Calculations on the (110) face of cubic caesium hexafluorosilicate (Cs2SiF6) (space group Fm-3m, cubic) (6.3 Å slab) with DFT-LDA yield an ionization potential (IP) of 7.93 eV.
Calculations on the (010) surface of K2CuAs (space group Cmcm) (15.2 Å film) with PBE+D3 (remark: doubtful: it includes the strain energy of another functional's geometry) yield a specific surface energy of 0.85 J m-2.
With DFT (PBEsol), we obtain for Sr3ZrHfSnO9 (space group Amm2) a formation energy from the elements of -3.06 eV per atom.
Calculations on a neutral C vacancy defect (next to 6 Ti) in rhombohedral CHfNTi (space group R3m, rhombohedral) (32-atom supercell) with r2SCAN meta-GGA yield an electronic DOS in a window of about ±0.4 eV centered on the Fermi energy of 0.261 states/eV per atom.
Calculations on orthorhombic Bi2ClIS2 (space group Pmn2_1, orthorhombic) with r2SCAN+D3(BJ) yield a mean interatomic distance between iodine and its 2 nearest neighbouring atoms of 3.197 angstrom.
With SCAN, we obtain for monoclinic tantalum tungsten molybdenum silicide (TaWMoSi6) (space group Cm, monoclinic) an electronic DOS in a window of about ±0.4 eV centered on the Fermi energy of 0.216 states/eV per atom.
Calculations on delta-tungsten mononitride (11-20) (space group P-6m2, hexagonal) (14.4 Å slab) with WC yield a calculated bandgap of 0.00 eV.
Calculations on a neutral Ti vacancy defect in hexagonal titanium mononitride (TiN) (space group P6_3/mmc, hexagonal) (48-atom supercell, N-rich conditions) with PET-OMat-S (machine-learned potential) yield a defect formation energy of 0.98 eV.